According to r2SCAN+rVV10, the ligand transfer F* + Zn(C2H5)2 → C2H5* + ZnF(C2H5), which hands C2H5 to a top Hf atom (originally bonded to 5 F and 3 O) on F-covered monoclinic HfO2(-111), 18.3 F atoms/nm² (1.31 nm² cell) (remark: the starting site has a lower form; the surface is metastable, as it has a lower form) has a product-state length of the new C-Hf bond of 2.20 Å.
At the r2SCAN+rVV10 level, the ligand transfer F* + AlCl(CH3)2 → CH3* + AlFCl(CH3), which hands CH3 to a top Hf atom (originally bonded to 6 F) on HfF4(100) (1.52 nm² cell) shows a product-state length of the new C-Hf bond of 2.16 Å.